Calculated properties

With DFT (PBE), we obtain for 4H-ZnS (space group P63mc) (under +2.4% of biaxial strain in the (0001) plane) a calculated widest gap in the density of states around E$_F$ of 1.824 eV and a calculated energy gap between occupied and unoccupied states of 1.824 eV. As measured, unstrained ZnS (4H, P63mc) has a band gap of 3.85 eV.

With DFT (PBEsol), we obtain for a neutral vacancy on the Bi sublattice (VBi) in orthorhombic Bi$_2$O$_2$S (bismuth oxysulfide) (space group Fmmm, No. 69) (supercell of 25 atoms) (remark: doubtful: the moment doesn't fit the electron count, so bands are partly filled on this k-mesh) a calculated widest gap in the density of states around E$_F$ of 1.382 eV and a calculated energy gap between occupied and unoccupied states of 0.000 eV.

Calculations on Cd substituting for Li (site 1 of 2) in Li2GaAlO4 (space group C2221) (1 in 8) with DFT (PBE) yield a calculated widest gap in the density of states around E$_F$ of 3.223 eV and a calculated energy gap between occupied and unoccupied states of 0.000 eV.

With DFT (PBE), we obtain for Sr at the Ba position (SrBa) (site 3 of 3) in 6H-Ba$_4$Ta$_2$O$_9$ (space group P6$_3$/m, No. 176) (substituted fraction x = 1/8) a calculated widest gap in the density of states around E$_F$ of 4.240 eV and a calculated energy gap between occupied and unoccupied states of 4.240 eV.

With HSE06@PBE, we obtain for a neutral O vacancy (site 2 of 3) in thortveitite-type In2Ge2O7 (space group C2/m) (33-atom cell) a calculated widest gap in the density of states around E$_F$ of 3.118 eV and a calculated energy gap between occupied and unoccupied states of 3.118 eV. When undoped In2Ge2O7 (C2/m) is measured, the band gap is 4.43 eV.

Calculations on ε-iron monosilicide with PBE0 yield a calculated widest gap in the density of states around E$_F$ of 2.275 eV and a calculated energy gap between occupied and unoccupied states of 2.275 eV. As measured, FeSi (P213) has a band gap of 0.06 eV (cubic, approximate, below 100 K; gap closes at higher temperature).

With DFT-LDA, we obtain for a neutral vacancy on the Ga sublattice (VGa) in β-gallium(II) sulfide (space group P6$_3$/mmc, No. 194) (supercell of 32 atoms) (remark: doubtful: the moment doesn't fit the electron count, so bands are partly filled on this k-mesh) a calculated widest gap in the density of states around E$_F$ of 0.790 eV and a calculated energy gap between occupied and unoccupied states of 0.000 eV. When undoped GaS (hexagonal, P63/mmc) is measured, the band gap is 2.59 eV (indirect).

Calculations on Hg at the Cd position (HgCd) in monoclinic LiCdPO$_4$ (space group C2, No. 5) (+1.6% biaxial strain in the (110) plane, 1/5 doping) with DFT (PBEsol) yield a calculated widest gap in the density of states around E$_F$ of 2.667 eV and a calculated energy gap between occupied and unoccupied states of 2.667 eV.